First-principles data

| formula | symmetry | system | theory | remark | result |
|---|---|---|---|---|---|
| the reaction Nb(CH3NCH2)(N(CH3)2)4* → Nb(N(CH3)2)4* + CH3NCH2* on Si-terminated NbSi2(10-12) | - | - | optB88-vdW//rev-vdW-DF2 | the same calculation in rev-vdW-DF2 missed its lab check; the barrier may be far too high, as the path may not begin at the reactant's lowest pose | energy barrier for the surface reaction from the adsorbed initial state 0.76 eV |
| oxygen vacancy near the a-Al2O3/a-InGa3Zn2O8 interface | - | 5.2 Å into the amorphous Al2O3 from interface 1, total charge +2, reaction: H in the O vacancy + H on a nearby anion → the vacancy + H2 | r²SCAN | one path at one site in one model; the H2 is bound to the site; the products have a lower arrangement; not checked against measurements | reverse activation energy 0.10 eV |
| perovskite SrTiO3:La,Al (4 La_Sr + 4 Al_Ti per 8 f.u.) | - | one quasi-random cell, stress-free, space group Cc, pseudocubic axes a ≤ b ≤ c, single domain at 0 K and fixed strain | GGA-PBEsol | the same calculation in r2SCAN+rVV10 missed its lab check; omits the quantum motion that keeps real SrTiO3 non-polar | average static dielectric constant 47.5; static k-value in the a direction 47.6; b-axis static dielectric constant 47.5; static ε_r along c 47.5 |
| (001) CuCl2 | - | ligand transfer Cl* + H(Me2amd) → Me2amd* + HCl (Me2amd = N,N'-dimethylacetamidinate), which hands Me2amd to a top Cu atom (originally bonded to 4 Cl), surface area of 1.67 nm² per cell | r2SCAN+rVV10 | not checked against measurements; a lower magnetic state may exist | overall reaction energy for the lowest-energy surface structure found, separated reactants to separated products 1.28 eV |
| beta-Si3N4(0001) initially bearing 6.0 × 10¹⁴ F/cm² and 6.0 × 10¹⁴ NH/cm², with one N replaced by 3 F at each of 2.7 × 10¹⁴ sites/cm² | - | reaction N(surface) + 3 HF(g) → 3 F(surface) + NH3(g), surface area of 1.50 nm² per cell | rev-vdW-DF2//r2SCAN+rVV10 | not checked against measurements; a rebuilt layer, which a real surface needn't reach; this coverage is unstable against its neighbours, or a lower structure was missed | mean ΔE_rxn from zero up to this coverage -2.04 eV; mean ΔE_rxn from 2.0 nm⁻² up to this coverage -1.26 eV |
| Si(100)-(2×1), with one H on each dimer atom | - | reaction Si-H* + Hacac → Si-acac* + H2 (Hacac = acetylacetone (enol)), 1.18 nm² cell, gas at 10 Pa | transition-state theory on ωB97M-V//r2SCAN+rVV10 | not checked against measurements | activation energy from the local Arrhenius slope for gaseous product desorption at 250 °C 0.01 eV; log10 k in s⁻¹ for the product desorption step at 250 °C 12.2 |
| gas-phase dissociative ionization e⁻ + iPrCpH → C7H9 (SMILES C[CH]C1=CC=CC1) + CH3⁺ + 2 e⁻ | - | parent molecule: 1-isopropylcyclopentadiene | r2SCAN-D4//ωB97X-D3(BJ) | - | 0 K thermochemical threshold energy 12.53 eV |
| zinc-blende SiGe | F-43m | interstitial W, an ordered alloy, in its lowest form at each charge | r²SCAN | not checked against measurements | diagonal component of the isotropic elastic dipole tensor, P_11 = P_22 = P_33 (charge state +1, E_F at VBM, positive for lattice expansion) 3.9 eV |
| amorphous Al2O3 bearing 7.2 fluorine atoms per square nanometer | - | surface Al atom (bonded to F and 3 O, and to 2 F of the adsorbate; 3.4 Å below the adsorbate-free surface's top heavy atom) beside intact adsorbed SiF4, θ = 0.90 nm⁻² | HSE06 ΔSCF on r2SCAN+rVV10 geometries | its lab check passed, but had no case like this; one small patch, and a learned potential made the glass; the surface is metastable, as it has a lower form; its calibration, in a metal, may not carry over; at best metastable, as a reacted form is lower; a bond of the surface opens | Al 2p3/2 binding energy (referenced to the vacuum level of the adsorbate-free surface, calibrated to one measured line) 81.82 eV |
| reaction HfOBr2(g) + e⁻ → HfOBr⁻(g) + Br(g) | - | - | ωB97M-V//ωB97X-D3(BJ) | not checked against measurements | 0 K thermochemical threshold energy 2.29 eV |
| Ti(N(CH3)2)(NH) adsorbed on the N/Ti-terminated TiN(100) surface | - | - | rev-vdW-DF2 | - | net atoms-in-molecules (AIM) charge of the adsorbate -0.31 e; adsorption-induced work function shift Δφ for a surface area of 1.07 nm² per adsorbate 0.07 eV; wavenumber of the stiffest harmonic adsorbate mode 3427 cm-1 |
| 4H-SiC | - | boron-boron pair (B_{C}–B_{Si}), lowest-energy structure taken separately for each charge | DD-r2SCAN | not checked against measurements | lowest principal value of the elastic dipole tensor for q = -1, E_F = E_VBM (positive = expansive) -4.3 eV; intermediate principal double-force moment of the defect (elastic dipole, positive = expansive), charge -1, Fermi level at the top of the valence band -2.1 eV; elastic dipole tensor, max. principal value (q = -1, E_F at VBM, > 0 for expansion) 2.4 eV |
| TiCl4 over fluorinated c-In2O3(111) (bixbyite, 3.4 F_br per nm²) | - | intact molecule, surface coverage 0.56 nm^-2 | ωB97M-V//r2SCAN+rVV10 | not checked against measurements; a bond of the surface opens | adsorption energy E_ads (negative = exothermic) -2.21 eV |
| monoclinic HfO2 | - | copper substituting for hafnium, defect charge of -3 | r²SCAN | such values missed their lab check, which had only other elements; the frozen core may make Hf's shifts 10 to 20% too large | initial-state Hf 4f BE shift vs. pristine bulk (one atom, 4.0 Å from defect center) -0.88 eV |
| amorphous oxide with a metal composition of In:Ga:Zn = 1:1:2 | - | O atom (bonded to 2 Ga and 1 Zn; 2.93 Å from the defect) at interstitial H (charge -1; as H on metal; nearest metals Zn at 1.8 Å, In at 1.9 Å, Zn at 2.9 Å, Ga at 3.0 Å and Zn at 3.2 Å) | r²SCAN | such values missed their lab check; a learned potential made the glass; usually not the lowest form at this charge | ¹⁷O C_Q 4.80 MHz; quadrupolar asymmetry parameter η_Q 0.43 |
| gaseous Y(dmap)3 | - | dmap: 1-dimethylamino-2-propoxo | PBE0-D3(BJ) | - | d_min(Y-O), central atom to ligand 2.119 Å; largest Y-O separation between central Y and a ligand O 2.143 Å; d_min(Y-N), central atom to ligand 2.513 Å; largest Y-N separation between central Y and a ligand N 2.670 Å; intrinsic atomic orbital charge on the central Y 1.29 e; Bader partial charge on the Y centre 2.21 e |